Calculated properties

Calculations on Cu deposited on Cu(111) by thermal ALD, precursor Cu(hfac)(cod), co-reactant (CH3)2NNH2 (doses: 10 Pa for 2 s then 100 Pa for 10 s, with 5 s purges, cod: 1,5-cyclooctadiene, hfac: hexafluoroacetylacetonate) with a mean-field microkinetic model on rev-vdW-DF2 (worse than guessing on published processes) (remark: this model missed its lab check; the precursor already loosens a ligand as it lands; the model has no sink for the precursor's carbon, so any that stays limits growth; no growth of Cu, with solid C favoured; that may be false, as this functional puts deposition too far uphill; not yet steady) yield a net GPC (Cu, 200 °C) of 0.026 atoms/nm² and a net GPC (Cu, 300 °C) of 0.030 atoms/nm².
Calculations on Si on Zr's site next to interstitial O in monoclinic ZrO2 (space group P21/c) (charge +1, at a 3-fold site of O, C1 symmetry, atom: the defect's O, with 1 O, 1 Si and 1 Zr as neighbours) with DFT (r2SCAN) yield a highest local vibrational mode (LVM) frequency with only this atom allowed to move of 781 cm^-1, a second-highest vibrational wavenumber from the single-atom partial Hessian (all other atoms frozen) of 497 cm^-1 and a lowest principal Einstein frequency of the atom with the rest of the lattice held fixed of 268 cm^-1.
Calculations on the short-circuited TiN(111)/wz-Al0.67Sc0.33N(0001)/TiN(111) heterostructure with each electrode terminated by its Ti plane (8 cation planes thick, ordered alloy with zigzag chains of the rarer cation, rock-salt TiN strained to fit the film, abrupt single-domain model, with 1/3 N removed and 1/3 O added for each outermost cation at its top interface, polarized away from the top interface) with PBEsol on r2SCAN+rVV10 geometries (remark: the same calculation in HSE06 missed its lab check; the electrode is strained by up to 5.6%; a band edge may be pinned at the Fermi level) yield an electron barrier Φ_e at the interface with negative bound polarization charge of 0.26 eV, an n-type Schottky barrier with polarisation pointing towards the interface of 1.54 eV, a hole Schottky barrier height with polarization pointing away from the interface of 2.69 eV and a hole barrier height for polarization directed toward the interface of 1.40 eV.
With DFT (r2SCAN), we obtain for an ordered substitutional alloy with Bi occupying 1/8 of the N sites in aluminum nitride (space group #186) (wurtzite structure, neutral Al8N7Bi cell of symmetry P3m1, in tension along [0001], other stresses relaxed) a ΔV/V_0 at 10% tensile strain of 6.6 %.
Calculations on the aqueous cleavage of the Nb-O bond of NbO(OH)2-ONbO(OH)2 (a cluster model of Nb2O5) by H2O2 (keeping its O-O bond) (3 further explicit waters, etchant at 1 mol/L, a path on which the metal first binds the new group) with PBE0-D3(BJ)/SMD//B3LYP-D4 (remark: this method missed its lab check; no saddle was found, so a constrained structure stands in for it; includes the metal's uptake of water; the metal may hold too few waters; forms with a further bridge, which can be much lower, were left out) yield a ΔG‡ of TS4 (Nb–O bond scission) measured from the separated reactants at 25 °C of 1.2 kJ mol⁻¹.
Calculations on an individual Si atom on an uncovered TiC(100) substrate with transition-state theory on r2SCAN+rVV10 (remark: this method missed its lab check on barriers) yield a single-path hopping rate in the most favourable direction at 25 °C of 1.3e+08 s⁻¹, a single-path hopping rate in the most favourable direction at 100 °C of 9.3e+08 s⁻¹, a single-path hopping rate in the most favourable direction at 250 °C of 8.7e+09 s⁻¹ and a single-path hopping rate in the most favourable direction at 400 °C of 3e+10 s⁻¹.
With DFT (r2SCAN), we obtain for a freestanding NW (wire axis ∥ [100], D = 0.74 nm) of tantalum mononitride (space group #225) (18 atoms per repeat, as Ta9N9) a N_broken/N_bulk for bonds no longer than 2.64 Å in the ideal cut of 22 % and an undercoordinated atom fraction (as cut, before relaxation) of 89 %.
With r2SCAN ΔSCF on r2SCAN+rVV10 geometries, we obtain for a surface Ta atom (bonded to 10 Ta, and to Cl and Ti of the adsorbate; 0.1 Å above the adsorbate-free surface's top heavy atom; one of 2 alike) beside the adsorbed product of the step TiCl3* → TiCl2* + Cl* (earlier: TiCl4 dissociates at its bond to Cl) on clean Ta(110) (coverage 0.81 per nm²) (remark: its lab check passed, but had no case like this; may be in another magnetic state; the product may have lower forms) a BE(Ta 4f7/2) relative to the Fermi edge with single-line experimental calibration of 22.10 eV, a Ta 4f7/2 BE shift from the substrate signal of 0.53 eV, an initial-state part of BE(Ta 4f7/2) − BE(substrate Ta 4f7/2) of 0.60 eV and a Ta 4f7/2 XPS shift due to final-state effects, measured from the substrate's own peak of -0.07 eV.
Calculations on an O atom (bonded to C) of intact adsorbed CO on hydroxylated monoclinic HfO2(001), with 7.6 bridging OH per nm² (coverage 0.95 per nm²) with r2SCAN on r2SCAN+rVV10 geometries yield a Bader effective charge of oxygen in the ground state of -1.13 e.
With DFT (r2SCAN), we obtain for Cr at the Σ5 (001) twist grain boundary in bcc Mo (one solute atom per 0.99 nm²) (remark: this method missed its lab check) an impurity segregation energy from substitutional solution in bulk molybdenum, energetically most favourable site (negative if bound) of -0.43 eV.
Calculations on one impact of a neutral 50 eV Ar atom on self-standing graphene sheet (incident at 75° from the normal, on a line that passes 1.77 Å from C at the top and 1.39 Å from C at the top, slab at 0 K, at the moment of the greatest force on the projectile) with DFT (r2SCAN) (remark: not checked against measurements; one trajectory, not a mean) yield a system potential energy measured from that of the unperturbed target and the free projectile of 3.13 eV.
With ωB97M-V/SMD//B3LYP-D4, we obtain for the second Si–N cleavage intermediate of SiF3-N(SiH3)2 (SiN_x cluster model) in water with OH⁻ as the attacking species (6 further explicit waters, etchant at 1 mol/L, associative path; at this point: adduct) a WBI(Si–N_leaving) of 0.58, an intrinsic atomic orbital (IAO) charge on the Si center of 1.89 e and an IAO charge q(N) of the leaving atom of -1.33 e.
Calculations on the band of the antisymmetric N-C stretch of CH3 bonded to N (mixed with the rock of CH3 bonded to N; the lower in wavenumber of 2 such; 2 modes per cell) at the reacting site after the step Ti(NMe2)4 → Ti(NMe2)3* + NMe2* on p(2×2)-O on Ru(0001) at a quarter monolayer in hcp hollows (1.0 nm² cell) with rev-vdW-DF2 (remark: not checked against measurements; the product may have lower forms) yield an I_IR per cell (E ⊥ surface) of 0.0 km/mol.
Calculations on a substitutional Zn impurity at the Al site adjacent to an O vacancy (ZnAl–VO) in α-aluminum oxide (in its lowest form at each charge) with DD-r2SCAN (remark: not checked against measurements) yield a relaxation volume of the defect with charge 0 of 3.2 Å³.
With hybrid DFT (HSE06), we obtain for a substitutional Au atom adjacent to a substitutional Bi atom (AuSi–BiSi) in diamond cubic silicon (in its lowest form at each charge) (remark: the spin is unsure) a relaxation volume of the defect with charge 0 of 18.1 Å³, a lower bound over defect orientations of the formation energy change per unit tensile biaxial strain in the (001) plane, defect charge 0 of -243 meV/%, a max. slope of formation energy vs. (001) biaxial tensile strain across orientational variants of the defect, charge 0 of -87 meV/%, a lowest slope of formation energy vs. tensile strain among defect orientations, uniaxial stress along [110], charge 0 of -145 meV/% and a dE_f/dε for uniaxial stress ∥ [110] (ε > 0 in tension, q = 0, max. over orientations) of 4 meV/%.
Calculations on an In atom (bonded to 4 O and 1 H; to 6 O without the defect; 1.91 Å from the defect) at an O vacancy with one H 4.0 Å away (charge -1; as H on metal; the missing O was bonded to 1 In, 1 Ga and 1 Zn; the metals nearest to the vacant site are Ga at 1.4 Å, In at 1.7 Å, Zn at 2.2 Å, Zn at 3.3 Å and In at 3.5 Å) in InGaZnO4 (amorphous) with LAK on r2SCAN geometries (remark: such values missed their lab check, which had only other elements; a learned potential made the glass; metals trap two of the electrons, and in HSE06 such forms are almost never as stable as charge +1) yield a ¹¹⁵In NQCC (C_Q) of 120 MHz.
With HSE06-D3(BJ)//r2SCAN+rVV10 with a ωB97M-V cluster correction, we obtain for the etch step (*O)SiF3 + H(g) → *O• + SiHF3(g) (H• breaking the last Si-O back bond, from the Si side; once the site has reacted with 1 HF) on hydroxylated α-quartz SiO2(0001) (9.7 geminal silanols/nm²) (1.44 nm² cell) (remark: not checked against measurements) a ΔE_ads prior to reaction (< 0 when bound) of 0.01 eV, an energy of the separated products relative to the separated reactants of 2.12 eV, a final-state energy relative to the separated reactants (products still adsorbed) of 1.71 eV and a desorption energy of the gas-phase product of 0.41 eV.
With rev-vdW-DF2, we obtain for H abstraction from adsorbed AlH(N(CH3)3) to give adsorbed Al(N(CH3)3) and adsorbed H on the Al-terminated NiAl(100) surface a d(Al–H) at the transition state for the bond being cleaved of 2.83 angstrom, an imaginary frequency of the transition state (magnitude, rigid slab) of 422 cm^-1 and a zero-point vibrational energy correction to the forward reaction barrier of -0.06 eV.
With hybrid DFT (HSE06), we obtain for a Si vacancy with added 2 H near the interface of Si3N4 on Si(001) (1.2 Å into the Si from interface 1) (remark: one site in one model; shallow levels aren't counted; includes a wider rearrangement of the stack) a stable charge state throughout the Si band gap of 0.00 e.
Calculations on a substitutional Ir impurity at the Si site (IrSi) in 4H-silicon carbide (space group #186) (4H polytype, charge 0, spin 1/2, on the hexagonal site of Si, about Cs symmetry, nucleus: Si with 4 C at 1.86 to 1.88 Å, 3.11 Å from the atom with the most spin, mean of 2 alike) with r2SCAN on HSE06 geometries yield a Voronoi atomic spin population ρ of 0.030 electrons.
Calculations on transition state 2 of the aqueous-phase Al(OH)2(H2O)-PH2 + HBr reaction (Al–P scission, cluster model of AlP) (3 further explicit waters, etchant at 1 mol/L, its parts already together, a path on which the metal first binds the new group; at this point: Al-Br forms) with B3LYP-D4/C-PCM yield an internuclear distance of the scissile Al–P bond to the leaving group of 2.605 angstrom, an imaginary-mode frequency ν_i (magnitude) of 116 cm^-1, an Al···Br distance for the bond being formed of 3.213 angstrom and a ∠(forming bond, bond to LG) of 75 deg.
Calculations on randomly distributed substitutional Ru on Rh sites in rhodium metal (space group #225) (12.0 per 100 lattice sites) with DFT-PBEsol yield a typical Ru–Ru nearest-neighbor distance of 2.64 angstrom, a typical nearest-neighbor distance from Ru to Rh of 2.64 angstrom and a typical Rh–Rh nearest-neighbor distance of 2.65 angstrom.
With r2SCAN+rVV10, we obtain for (Be, Zr)-codoped w-AlN with Be on 8.33% and Zr on 8.33% of cation sites (stress-free, one quasi-random Al40Be4Zr4N48 cell, uniform polarization reversal through the layered hexagonal structure) (remark: not checked against measurements) a ferroelectric switching energy barrier of 179.8 meV per formula unit, an energy difference between the reversed and initial states at fixed dopant positions of -5.1 meV per formula unit and a switched charge density along c divided by two (P_s) of 126.4 μC cm⁻².
Calculations on the reaction Ti(N(CH3)2)4(g) + 9/4 [AlH(CH3)2]2(g) → Al3Ti(s) + 3/2 Al(CH3)3(g) + 4 CH3NCH2(g) + 2 H2(g) + 9/2 CH4(g) with r2SCAN+rVV10//rev-vdW-DF2 (remark: this method missed its lab check, putting depositions too far uphill) yield a reaction energy without zero-point or thermal corrections of 3.90 eV, a Gibbs reaction energy at 200 °C, all gases at 1 bar each of -1.89 eV, a Gibbs reaction energy at 300 °C, all gases at 1 bar each of -2.99 eV and a Gibbs reaction energy at 400 °C, all gases at 1 bar each of -4.09 eV.
Calculations on a substitutional As atom adjacent to a substitutional N atom (AsGe–NGe) in diamond-cubic germanium (space group #227) (in its lowest form at each charge) with DD-r2SCAN yield a relaxation volume of the defect with charge 0 of -18.6 Å³, a slope of the defect formation energy versus biaxial strain in the (001) plane (tensile positive) for charge state 0 of 111 meV/%, a lowest slope of formation energy vs. tensile strain among defect orientations, uniaxial stress along [110], charge 0 of -18 meV/% and a dE_f/dε for uniaxial stress ∥ [110] (ε > 0 in tension, q = 0, max. over orientations) of 127 meV/%.
With r2SCAN+rVV10, we obtain for a Cl atom (in Cl4W; bonded to W, and to 2 Co of the surface; Cl-W 2.40 Å, Cl-surface Co 2.53 to 2.61 Å) of reacted WCl6 (split into Cl4W (on Co) and 2 × Cl (on Co)) on clean Co(0001) (coverage 1.19 per nm²) (remark: other products may be lower) a height h above the top non-H atom of the adsorbate-free slab of 2.3 angstrom.
Calculations on gaseous BBr2OOH with ωB97X-D3(BJ) yield a permanent dipole moment of 2.02 D.
With DFT (r2SCAN), we obtain for Mo substituting for Si at the (114)[1-10] symmetric tilt grain boundary in C11b WSi2 (substituting for Si 0.7 Å from the boundary plane, one solute atom per 0.82 nm²) (remark: not checked against measurements) an E_seg relative to a substitutional site in bulk WSi2 (negative if bound) of -2.53 eV.
Calculations on an ordered monolayer of the phosphonic acid C8H19O3P (R-PO(OH)2 → RPO3* + H2, R = octyl) on clean Pt(111) (3.75 molecules per nm², 1 per cell) with optB88-vdW on rev-vdW-DF2 geometries (remark: this kind of calculation missed its lab check; such changes were mostly too negative; noisy by about 0.05 eV) yield a ΔWF upon coating of -1.39 eV.
Calculations on an O atom (bonded to 3 Hf at 2.05 to 2.28 Å; 4.0 Å from the defect's centre; 2.8 Å into the amorphous HfO2 from the interface) at an O vacancy with added 2 H (charge 0; at the interface) in a stack of HfO2 on (001)-oriented Si with PBEsol ΔSCF on HSE06 geometries (remark: atoms' shifts narrowly missed their lab check; one small model of the interface) yield a ΔE_B(O 1s) referenced to the average line position inside the a-HfO2 layer without the defect of -0.60 eV, an initial-state O 1s CLS vs. the mean line of the defect-free a-HfO2 interior of -0.40 eV and a total minus initial-state O 1s BE shift, both measured from the mean line inside the amorphous HfO2 with the defect absent of -0.20 eV.
Calculations on a substitutional Al impurity at the Si site (AlSi) in zircon-type ZrSiO4 (net spin 1 μB at charge 0 and 0 μB at charge -1) with HISS (remark: the same atoms are lower as another defect; from an extrapolated curve; such values missed their lab check) yield an E(q = 0, R_eq of q = -1) − E(q = 0, R_eq of q = 0) of 1.44 eV and a S (q = 0, from the q = -1 geometry) of 34.
With hybrid DFT (HSE06), we obtain for a substitutional Hg impurity at the Ge site (HgGe) in argutite (germania) (net spin 2 μB at charge 0 and 1 μB at charge -1) (remark: such barriers missed their lab check, and real ones can be far lower) an E_b (Marcus), electron capture, q = 0 of 0.49 eV, a classical hole trapping barrier from configuration-coordinate potential energy curves, defect charge -1 before capture of 0.26 eV and a Marcus barrier for hole capture in charge state -1 of 0.21 eV.